Calculated properties

rutile TiO2 (space group P42/mnm), at 10 GPa by PET-MAD-S 1.6 (machine-learned potential) -> H − H(P21/c) 19.17 meV per atom